Computed values

According to r2SCAN+rVV10, Ru₂Cl₃Br₃ (Amm2, #38) (uniaxial [100] strain of +2%) has a density of electronic states g(E) within roughly 0.2 eV on either side of the Fermi level of 0.739 states/eV per atom. According to GGA-PBE, BaGd (Pm3̄m, #221) ((001) in-plane biaxial strain of -1%) (remark: doubtful) has a density of electronic states g(E) within roughly 0.2 eV on either side of the Fermi level of 2.391 states/eV per atom and a spin polarization around the Fermi energy of -34.25 %. According to DFT-LDA, YTiO3 (Pm-3m) has a density of electronic states g(E) within roughly 0.2 eV on either side of the Fermi level of 0.343 states/eV per atom, a shear modulus (VRH average) of 72.54 GPa, an E_Hill of 196.6 GPa, a C11 of 421.0 GPa, a C12 of 128.0 GPa and a C44 of 43.42 GPa. According to GGA-PBEsol, PtZnSi (F-43m) (on the lattice of PtCdSi) has a density of electronic states g(E) within roughly 0.2 eV on either side of the Fermi level of 0.449 states/eV per atom and a ⟨vF⟩ of 8.988 10⁵ m/s. At the GGA-PBEsol level, Ca₂Ir₂O₅ (P4/mmm, #123) shows a density of electronic states g(E) within roughly 0.2 eV on either side of the Fermi level of 0.637 states/eV per atom, a spin polarization around the Fermi energy of -26.16 % and a largest local magnetic moment (spin contribution) of 0.452 μB. At the TPSS level, tungsten phosphide (P6̄m2, #187) ((0001) in-plane biaxial strain of +3%) shows a density of electronic states g(E) within roughly 0.2 eV on either side of the Fermi level of 0.471 states/eV per atom and a ⟨vF⟩ of 5.842 10⁵ m/s. At the rev-vdW-DF2 level, Sn4SiGe5 (Imm2) (+1.5% biaxial strain in the (001) plane) shows a density of electronic states g(E) within roughly 0.2 eV on either side of the Fermi level of 0.097 states/eV per atom. At the GGA-PBE level, BiRuO₃ (R3c, #161) ((0001) in-plane biaxial strain of +0.5%) shows a density of electronic states g(E) within roughly 0.2 eV on either side of the Fermi level of 0.693 states/eV per atom, an E(ε) − E(0) of 0.543 meV/atom and a mean biaxial stress (tension positive) of 1.577 GPa.